| Compound | System | Functional | Remark | Depth of the projectile (at 13 fs) [Å] | Depth of the projectile (at 16.9 fs) [Å] | Depth of the projectile (at 20.8 fs) [Å] | Depth of the projectile (at 22.7 fs) [Å] | Depth of the projectile (at 26.6 fs) [Å] |
|---|---|---|---|---|---|---|---|---|
| clean W(100) surface | one impact of a neutral 25 eV He atom, incident along the normal, on a line that passes 0.46 Å from W at the top and 1.80 Å from W 1.5 Å below the top, slab at 0 K, depths below the host's highest atom, negative above it | r²SCAN molecular dynamics | one trajectory, not a mean | -1.37 | -2.02 | -2.70 | -3.04 | -3.73 |